First-principles data

DFT-PBE predicts that Bi₂O₂Sr₂Te₃ (C2/m, No. 12) has a magnetic moment of 0.00 μB per atom.
DFT-r2SCAN predicts that AgBaGdTe₃ (Cmcm, No. 63) has a magnetic moment of 0.00 μB per atom.
DFT-r2SCAN predicts that NTi₂ (P6₃mc, No. 186) has a magnetic moment of 0.24 μB per atom.
DFT-r2SCAN predicts that La₂Ni₇ (P6₃/mmc, No. 194) has a computed VBM–CBM gap of 0.00 eV.
r²SCAN+U predicts that Co₂Li₃O₆Ru (C2, No. 5) has a formation energy of -1.66 eV atom⁻¹.
LDA against the same mixture gives Pb2Fe(CN)6 (P-3) (compare: mixture) an E(compound) − E(competing-phase mixture) in DFT-LDA of 257 meV atom⁻¹.
DFT-r2SCAN gives Cs₃F₆Y (R-3, No. 148) a formation energy of -3.56 eV atom⁻¹.
DFT-HSE06 predicts that CdF₃Tl (Pnma, No. 62) has a computed VBM–CBM gap of 3.75 eV.
DFT-r2SCAN predicts that Te₄TiZr (P2/m, No. 10) has a calculated density of 5.86 g/cc, an energy above the convex hull of competing phases of 15 meV atom⁻¹, a cohesive energy of the solid of 4.17 eV atom⁻¹ and a DOS at the Fermi level of 0.29 per eV per atom.
the Bethe-Salpeter equation (on r²SCAN's bands) gives LiAlO2 (P63mc) (gap: HSE06) a Bethe-Salpeter binding energy Eb of the first singlet exciton of 0.745 eV, a first bright exciton energy above S1 of 0.000 meV, a first bright exciton's total oscillator strength of 10.20 per nm³, a first bright exciton's oscillator strength in its most strongly absorbed polarisation of 15.3 per nm³ and an exciton singlet–triplet splitting of 177.7 meV.
DFT-r2SCAN predicts that Nb2Mn3Fe (P63/mmc) has a calculated density of 8.11 g/cc, a cohesive energy of the solid of 4.56 eV atom⁻¹ and a DOS at the Fermi level of 0.753 per eV per atom.
DFT-r2SCAN gives Pd₂SnY₆ (Immm, No. 71) a volume of 27.1 Å³/atom.